Calculated properties

With DFT (PBEsol), we obtain for a rhodium vacancy on the (110) face of fcc rhodium (larger surface supercell with 160 sites in total, non-reconstructed) (remark: not checked against measurements) a ΔEf (bulk reference) of 0.60 eV. Calculations on CHCCHCCH on Mo(110) with RPBE//rev-vdW-DF2 (remark: the same calculation in rev-vdW-DF2 missed its lab check) yield a formation energy ΔEf with respect to gaseous CH4 and H2 of 5.10 eV. Calculations on CH2CCH on Ru(0001) with r2SCAN+rVV10//rev-vdW-DF2 (remark: the same calculation in rev-vdW-DF2 missed its lab check) yield a formation energy ΔEf with respect to gaseous CH4 and H2 of 2.48 eV. Calculations on amorphous InGaZnO4 (quenching rate = 270 K/ps) containing one interstitial O2 molecule (at a site beside a void where it rests at charge 0 as a triplet O2 molecule, with O bonded to In at 2.60 Å, and O bonded to Zn at 2.37 Å, Fermi level at the conduction band minimum, against O2 gas) with HISS (remark: a learned potential made the glass; not checked against measurements, and a related check on crystals missed; without dispersion; one site in one model) yield a ΔEf (charge 0) of 1.32 eV, a ΔEf (charge -1) of -0.25 eV and a ΔEf (charge -2) of -1.28 eV.